Simulation summary

Formula & Symmetry & Functional & Density [g/cm³] & Energy above competing phases [meV/atom] & Cohesive energy [eV/atom] \\
\hline
Ag$_{8}$Al$_{7}$IrO$_{16}$ & #164 & r²SCAN & 6.90 & 31 & 5.11 \\
As$_{3}$Be$_{2}$PSi$_{2}$ & #5 & r²SCAN & 3.73 & 4 & 3.94 \\